DFT results

r2SCAN+rVV10 run on M-phase (P21/c) Hf0.5Zr0.5O2 (-101) film with 8 layers of metal ions and vacuum on both sides, Hf and Zr in alternate planes, with 1 × (3 O replaced by 2 N) on each face per 35 Å² cell (remark: not checked against measurements) finished: surface stress component parallel to the 5.21 Å lattice vector (positive = tensile) = -0.34 N/m, surface stress perpendicular to the 5.21 Å cell edge (tensile positive) = 0.28 N/m, shear surface stress abs(f12) (axis 1 along the 5.21 Å lattice vector) = 0.00 N/m
HSE06 on r2SCAN+rVV10 geometries run on boron-doped Al0.67Sc0.33N, rocksalt phase, doping level 12.5% of cation sites, stress-free, one quasi-random Al26Sc16B6N48 cell (remark: the same calculation in r2SCAN+rVV10 missed its lab check) finished: ΔE vs. wurtzite (B4) = 143.4 meV per formula unit
r2SCAN+rVV10 run on Si(111), with one H on each top Si atom, etch step (*Si)3SiH + HCl(g) → (*Si)3SiCl + H2(g) (HCl replacing H), 1.15 nm² cell (remark: not checked against measurements) finished: adsorption energy of the reactant in the initial state, negative when bound = -0.12 eV, ΔE_rxn (separated reactants → separated products) = -0.88 eV, energy of reaction from the isolated reactants to the adsorbed products, without desorption = -0.90 eV, energy of the desorbed gaseous product relative to its adsorbed state = 0.02 eV
r2SCAN+SOC run on HfMo2 (P63/mmc), r2SCAN structure finished: specific Sharvin conductance, (0001) plane = 0.404 ×10¹⁵ S/m², specific Sharvin conductance, (10-10) plane = 0.496 ×10¹⁵ S/m², specific Sharvin conductance, (11-20) plane = 0.501 ×10¹⁵ S/m², specific Sharvin conductance, (10-11) plane = 0.503 ×10¹⁵ S/m²
PBEsol on r2SCAN geometries run on TiSi2 (Fddd), nickel interstitial (Ni_i) (remark: not checked against measurements) finished: dissolution energy of Ni, referenced to bulk Ni = 0.56 eV
PW6B95-D3(BJ)//ωB97X-D3(BJ) run on bimolecular gas-phase abstraction step SiCl3 + RhCl3 → SiCl4 + RhCl2 (remark: the same calculation in ωB97M-V missed its lab check on transition metals' reaction enthalpies; a ground state's spin is unsure) finished: enthalpy change from reactants to products at 298 K = -252.5 kJ mol⁻¹
ωB97M-V/C-PCM//B3LYP-D4 run on oxidation of the germanium model compound GeH2(GeH3)–GeH3 at its Ge–Ge bond by the ClO⁻ anion in water, 3 further explicit waters, etchant at 1 mol/L, one-step oxidation (remark: this method missed its lab check; ωB97M-V's barriers for Ge and SiGe are far above those from measured etch rates) finished: Gibbs energy of activation at 25 °C taken as the largest increase from the reactants or any preceding minimum = 121.2 kJ mol⁻¹, per-bond log10 TST rate (rate in s⁻¹) for 1 M etchant at T = 25 °C = -8.4
r2SCAN-D4//PBE0-D3(BJ) run on gas-phase reaction SiH2I2 + HF → SiHFI2 + H2 finished: reaction enthalpy change, ΔH_rxn (298 K) = -125.1 kJ mol⁻¹
r2SCAN + T-matrix and Boltzmann transport run on bixbyite In2O3 (Ia-3), Er on In's site, C2-symmetric In site, neutral, 1e20 defects/cm³ (remark: this method missed its lab check) finished: lattice thermal conductivity (T = 300 K, boundary mean free path Λb = 20 nm) = 3.70 W/(m K), lattice thermal conductivity (T = 300 K, boundary mean free path Λb = 100 nm) = 6.14 W/(m K), lattice thermal conductivity (T = 300 K, boundary mean free path Λb = 1000 nm) = 10.3 W/(m K)
HSE06 ΔSCF on r2SCAN+rVV10 geometries run on β-Si3N4(0001) with 6.0 NH2 and 6.0 NH per nm², Cl atom (in BCl2H5HfN3; bonded to B; one of 2 alike) of the adsorbed product of the step Hf-N-H* + BCl3 → Hf-N-BCl2* + HCl (earlier: HfCl4 binds at N-H and loses Cl as HCl, then NH3 replaces the grafted group's Cl with NH2, releasing HCl (three times)), coverage 0.67 per nm² (remark: its lab check passed, but had no case like this; the product may have lower forms) finished: Cl 2p3/2 XPS binding energy referred to the vacuum level of the surface before adsorption and calibrated to a single measured peak = 202.17 eV
LAK on r2SCAN geometries run on amorphous In-Ga-Zn oxide (In:Ga:Zn = 1:4:1), In atom (neighbours O at 2.01, 2.03, 2.12, 2.17 and 2.57 Å; nearest metal Ga at 3.05 Å; 2.51 Å from the defect) at an O vacancy (charge +2; the missing O was bonded to 2 In and 1 Ga; nearest metals Ga at 2.2 Å, In at 2.5 Å, In at 2.6 Å, Ga at 3.1 Å and In at 3.4 Å) (remark: such values missed their lab check, which had only other elements; a learned potential made the glass) finished: ¹¹⁵In C_Q = 314 MHz, quadrupolar asymmetry = 0.47
CCSD(T)//PBE0-D3(BJ) run on gas-phase reaction Ti(vinyl)Cl3 → TiHCl3 + C2H2 (remark: not checked against measurements) finished: reaction enthalpy change, ΔH_rxn (298 K) = 188.1 kJ mol⁻¹